When In3PAs2 [Pmm2] is calculated with AM05 (remark: doubtful: it includes the strain energy of another functional's geometry), the formation energy per atom is -0.21 eV per atom.